First-principles data

Crystal; Symmetry; Case; Method; Formation energy [eV]
TaW; Cmmm; Ta_W^{0}, 32-atom host supercell, W-rich regime; MACE-MPA-0 (machine-learned potential); 0.22